Calculated properties

According to r²SCAN, the recoil ejection of HfCl from the surface of chlorinated monoclinic HfO2(-111) with 2.3 terminal and 6.9 bridging Cl per nm² (kick along the outward normal to the group HfCl as a whole, which has 5 Hf-O and 1 Hf-Cl bonds to the surface and whose Hf lies 2.30 Å below the highest atom, 1.31 nm² cell at 0 K) has a mean Bader charge ⟨q_O⟩ of its bonding partners before the recoil of -1.28 e.
At the r2SCAN ΔSCF on r2SCAN+rVV10 geometries level, an N atom (bonded to 2 C and Si) of intact adsorbed SiH2(NEt2)2 on bare monoclinic ZrO2(-111) (coverage 0.75 per nm²) (remark: its lab check passed, but had no case like this) shows a N 1s core ionization energy (relative to the vacuum level of the surface with no adsorbate, calibrated using one experimental peak) of 403.05 eV.
According to rev-vdW-DF2, CH2OH adsorbed on Ru(0001) precovered with 1.3 (Cp) per nm² (1.59 nm² cell) has a net QTAIM charge on the adsorbate of -0.31 e, a work-function difference between the surface with and without the adsorbate of -0.18 eV and a harmonic ν_max of the adsorbate of 3452 cm⁻¹.
At the rev-vdW-DF2//r2SCAN+rVV10 level, the reaction Mg* + 2 F* + Al(CH3)3(g) → Mg vacancy + MgF(CH3)(g) + AlF(CH3)2(g) at a top Mg atom (originally bonded to 3 O and 3 F) on fluorinated MgO(111), with 13.1 F per nm² (1.22 nm² cell) (remark: r2SCAN+rVV10 missed its lab check on which materials etch) shows an overall reaction energy per atom removed of 6.15 eV.